{"compound": "SrSiSO6", "space_group": "#149", "method": "HSE06+BSE", "binding energy Eb of the lowest-energy direct exciton [eV]": 1.670, "EX (lowest bright state) [eV]": 5.770, "n at 589 nm including e–h interaction": 1.775}